Simulation summary

ZrSnSe2S2 (#81) (at 1.5 GPa) was studied in DFT-LDA, where its electron effective mass m* equals 0.67 m_0. C28H26Pb2 (#2) was studied in PBEsol+D3(BJ), where its electron effective mass m* equals 2.52 m_0.